Simulation summary

## SnZrO₄ (Cmmm)
GGA-PBEsol results
formation energy per atom: -2.6 eV/atom